Simulation summary

Task: estimate the PBE0-D3(BJ)//ωB97X-D3(BJ) result for the gas-phase dissociative electron attachment e⁻ + SnCl3(SMe) → SnCl2(SMe)⁻ + Cl (remark: not checked against measurements).
Answer: reaction threshold energy from thermochemistry at 0 K -0.01 eV

Task: estimate the PBE0-D3(BJ)//ωB97X-D3(BJ) result for the dissociative attachment process e + ScOCl → Cl⁻ + ScO in the gas phase (remark: not checked against measurements).
Answer: reaction threshold energy from thermochemistry at 0 K 1.19 eV

Q: What does PBE0-D3(BJ)//ωB97X-D3(BJ) give for the ZrCl(NH2)⁺ + Cl + 2e⁻ channel in electron ionization of gaseous ZrCl2(NH2) (remark: not checked against measurements)?
A: The reaction threshold energy from thermochemistry at 0 K is 11.91 eV.

Task: estimate the PBE0-D3(BJ)//ωB97X-D3(BJ) result for the gas-phase dissociative electron attachment e⁻ + GaCl(OiPr) → Ga(OiPr) + Cl⁻ (remark: not checked against measurements).
Answer: reaction threshold energy from thermochemistry at 0 K -1.27 eV

Q: What does r2SCAN-D4//ωB97X-D3(BJ) give for the gas-phase dissociative electron attachment e⁻ + GeH3(tBu) → GeH2(tBu) + H⁻ (remark: not checked against measurements)?
A: The reaction threshold energy from thermochemistry at 0 K is 2.79 eV.

Task: estimate the r2SCAN-D4//ωB97X-D3(BJ) result for the dissociative attachment process e + SiH2=NH → H⁻ + SiH2N in the gas phase (parent molecule: silanimine) (remark: not checked against measurements).
Answer: reaction threshold energy from thermochemistry at 0 K 3.78 eV

Q: What does B2GP-PLYP-D3(BJ)//ωB97X-D3(BJ) give for the gas-phase dissociative ionization e⁻ + SiF3(Me-amd) → SiF2(Me-amd) + F⁺ + 2 e⁻ (Me-amd: N,N'-dimethylacetamidinato) (remark: not checked against measurements)?
A: The reaction threshold energy from thermochemistry at 0 K is 24.25 eV.

Q: What does r2SCAN-D4//ωB97X-D3(BJ) give for gas-phase negative ion formation via e⁻ + SiCl2Br → SiClBr⁻ + Cl (remark: not checked against measurements)?
A: The reaction threshold energy from thermochemistry at 0 K is 1.67 eV.

Q: What does B2GP-PLYP-D3(BJ)//ωB97X-D3(BJ) give for the gas-phase dissociative electron attachment e⁻ + GeF(OH)2 → GeF(OH) + OH⁻ (remark: not checked against measurements)?
A: The reaction threshold energy from thermochemistry at 0 K is 0.24 eV.

Q: What does PBE0-D3(BJ)//ωB97X-D3(BJ) give for the gas-phase ion-pair formation e⁻ + AlH2Me → AlH2⁺ + CH3⁻ + e⁻ (remark: not checked against measurements)?
A: The reaction threshold energy from thermochemistry at 0 K is 10.64 eV.

Task: estimate the B2GP-PLYP-D3(BJ)//ωB97X-D3(BJ) result for the gas-phase dissociative ionization e⁻ + 1-C6H12 → CH2CHCH2CH2CH2 + CH3⁺ + 2 e⁻ (parent molecule: 1-hexene) (remark: this method's mean absolute error is over its lab check's limit).
Answer: reaction threshold energy from thermochemistry at 0 K 13.45 eV

Task: estimate the CCSD(T)//ωB97X-D3(BJ) result for the gas-phase DEA pathway of LaI2(OH) with LaI2⁻ as the ionic fragment and OH as the neutral fragment (remark: not checked against measurements).
Answer: reaction threshold energy from thermochemistry at 0 K 3.93 eV

Task: estimate the ωB97M-V//ωB97X-D3(BJ) result for gas-phase negative ion formation via e⁻ + ReO2F → ReOF⁻ + O (remark: not checked against measurements).
Answer: reaction threshold energy from thermochemistry at 0 K 4.48 eV

Task: estimate the r2SCAN-D4//ωB97X-D3(BJ) result for the gas-phase ion-pair formation e⁻ + AlMe(SH) → Al(SH)⁺ + CH3⁻ + e⁻ (remark: not checked against measurements).
Answer: reaction threshold energy from thermochemistry at 0 K 10.30 eV

Task: estimate the B2GP-PLYP-D3(BJ)//ωB97X-D3(BJ) result for the gas-phase ion-pair formation e⁻ + HfCpH2 → HfCpH⁺ + H⁻ + e⁻ (remark: not checked against measurements).
Answer: reaction threshold energy from thermochemistry at 0 K 8.72 eV

Q: What does r2SCAN-D4//ωB97X-D3(BJ) give for the gas-phase EI fragmentation pathway SiHF3 + e⁻ → SiF3 + H⁺ + 2e⁻ (remark: not checked against measurements)?
A: The reaction threshold energy from thermochemistry at 0 K is 17.65 eV.

Task: estimate the r2SCAN-D4//ωB97X-D3(BJ) result for the gas-phase dissociative ionization e⁻ + SiF2(OSiMe3) → SiF(OSiMe3) + F⁺ + 2 e⁻ (remark: not checked against measurements).
Answer: reaction threshold energy from thermochemistry at 0 K 22.38 eV

Q: What does ωB97M-V//ωB97X-D3(BJ) give for the gas-phase dissociative electron attachment e⁻ + SiHF2Br → SiHF2⁻ + Br (remark: not checked against measurements)?
A: The reaction threshold energy from thermochemistry at 0 K is 2.39 eV.

Task: estimate the PBE0-D3(BJ)//ωB97X-D3(BJ) result for the gas-phase dissociative ionization e⁻ + Ru(dmbd) → Ru⁺ + dmbd + 2 e⁻ (dmbd: 2,3-dimethylbutadiene) (remark: not checked against measurements; an atom's spin-orbit lowering may be too small).
Answer: reaction threshold energy from thermochemistry at 0 K 9.66 eV

Task: estimate the B2GP-PLYP-D3(BJ)//ωB97X-D3(BJ) result for the gas-phase ion-pair formation e⁻ + ZrCp(NMe2) → ZrCp⁺ + NMe2⁻ + e⁻ (remark: not checked against measurements).
Answer: reaction threshold energy from thermochemistry at 0 K 8.88 eV

Task: estimate the r2SCAN-D4//ωB97X-D3(BJ) result for the CH2ClCHCl⁺ + H + 2e⁻ channel in electron ionization of gaseous CH2ClCH2Cl (parent molecule: 1,2-dichloroethane).
Answer: reaction threshold energy from thermochemistry at 0 K 12.08 eV

Q: What does PBE0-D3(BJ)//ωB97X-D3(BJ) give for the gas-phase dissociative electron attachment e⁻ + PEt → P + C2H5⁻ (remark: not checked against measurements)?
A: The reaction threshold energy from thermochemistry at 0 K is 3.04 eV.

Q: What does r2SCAN-D4//ωB97X-D3(BJ) give for the gas-phase dissociative ionization e⁻ + InMe(OtBu) → InMe⁺ + OtBu + 2 e⁻ (remark: not checked against measurements)?
A: The reaction threshold energy from thermochemistry at 0 K is 9.28 eV.

Task: estimate the r2SCAN-D4//ωB97X-D3(BJ) result for the gas-phase dissociative ionization e⁻ + OsO3F → OsO2F + O⁺ + 2 e⁻ (remark: not checked against measurements).
Answer: reaction threshold energy from thermochemistry at 0 K 18.01 eV

Task: estimate the CCSD(T)//ωB97X-D3(BJ) result for the gas-phase ion-pair formation e⁻ + SiH2(iPr) → SiH2⁻ + iPr⁺ + e⁻ (remark: not checked against measurements).
Answer: reaction threshold energy from thermochemistry at 0 K 8.78 eV

Task: estimate the r2SCAN-D4//ωB97X-D3(BJ) result for the gas-phase ion-pair formation e⁻ + Al(C5Me5)Me2 → AlMe2⁺ + C5Me5⁻ + e⁻ (remark: not checked against measurements).
Answer: reaction threshold energy from thermochemistry at 0 K 8.13 eV

Q: What does PBE0-D3(BJ)//ωB97X-D3(BJ) give for the gas-phase dissociative ionization e⁻ + WF5(OtBu) → WF4(OtBu) + F⁺ + 2 e⁻ (remark: not checked against measurements)?
A: The reaction threshold energy from thermochemistry at 0 K is 22.44 eV.

Task: estimate the B2GP-PLYP-D3(BJ)//ωB97X-D3(BJ) result for the gas-phase dissociative electron attachment e⁻ + Ni(CO)2(NCMe) → Ni(CO)2⁻ + MeCN (NCMe: acetonitrile) (remark: not checked against measurements; the double hybrid and the other functionals disagree; spin-contaminated).
Answer: reaction threshold energy from thermochemistry at 0 K 2.65 eV

Task: estimate the ωB97M-V//ωB97X-D3(BJ) result for the gas-phase dissociative electron attachment e⁻ + IrCp(CO)(CNMe) → Ir(CO)(CNMe)⁻ + Cp (CNMe: methyl isocyanide) (remark: not checked against measurements; far from the other functionals).
Answer: reaction threshold energy from thermochemistry at 0 K 2.71 eV

Q: What does r2SCAN-D4//ωB97X-D3(BJ) give for the gas-phase dissociative ionization e⁻ + SbCl2(OMe) → SbCl2 + OCH3⁺ (rearranged) + 2 e⁻ (remark: not checked against measurements)?
A: The reaction threshold energy from thermochemistry at 0 K is 10.37 eV.

Q: What does ωB97M-V//ωB97X-D3(BJ) give for the gas-phase dissociative electron attachment e⁻ + c-C4H7F → C4H7 (SMILES [CH]1CCC1) + F⁻ (parent molecule: fluorocyclobutane) (remark: not checked against measurements)?
A: The reaction threshold energy from thermochemistry at 0 K is 1.65 eV.

Task: estimate the PBE0-D3(BJ)//ωB97X-D3(BJ) result for the gas-phase ion-pair formation e⁻ + SiF3(OSiH3) → SiF2(OSiH3)⁺ + F⁻ + e⁻ (remark: not checked against measurements).
Answer: reaction threshold energy from thermochemistry at 0 K 11.53 eV